First-principles data

* Y2Br4ICl (Cm): HSE06+D3 lowest optical phonon frequency at Γ (imaginary shown as negative) 38.47 cm-1
* In3Cu2 (P-3m1): DFT (PBEsol) lowest optical phonon frequency at Γ (imaginary shown as negative) 68.31 cm-1
* SiO2 (P2_1/c), -0.8% isotropic strain within the (001) plane: r2SCAN meta-GGA lowest optical phonon frequency at Γ (imaginary shown as negative) 23.68 cm-1, mean high-frequency relative permittivity 2.203, direction-averaged n(0) 1.484 [measured: unstrained SiO2 (amorphous): electronic permittivity = 2.25; unstrained SiO2 (amorphous, fused silica): refractive index = 1.55 (at 200 nm)]
* AgNO3 (R-3c), +4.5% shear strain between [0001] and [11-20]: r2SCAN meta-GGA lowest optical phonon frequency at Γ (imaginary shown as negative) -48.18 cm-1, mean high-frequency relative permittivity 3.478, direction-averaged n(0) 1.865 [measured: unstrained AgNO3 (Pbca): refractive index = 1.729 (at 589 nm)]
* NbAlSr2O6 (I4/m): Hartree-Fock (remark: doubtful) lowest optical phonon frequency at Γ (imaginary shown as negative) 113.5 cm-1
* MoYN3 (Ama2): DFT (PBEsol) lowest optical phonon frequency at Γ (imaginary shown as negative) 74.50 cm-1
* AgIr2Mg3 (P4/mmm): DFT (PBEsol) lowest optical phonon frequency at Γ (imaginary shown as negative) 86.68 cm-1, 300 K lattice-scattering resistivity in the basal plane 6.705 μΩ-cm, ρc (phonon-limited, 300 K) 6.762 μΩ-cm, total EPC strength λ 0.182, electron mean free path λ (300 K) 20.91 nm
* Be2PN3 (Cmc2_1): r2SCAN meta-GGA lowest optical phonon frequency at Γ (imaginary shown as negative) 333.1 cm-1, directionally averaged lattice thermal conductivity κL at room temperature 108.2 W m⁻¹ K⁻¹, isotopically pure lattice thermal conductivity κ_pure at room temperature, averaged over x, y and z 108.4 W m⁻¹ K⁻¹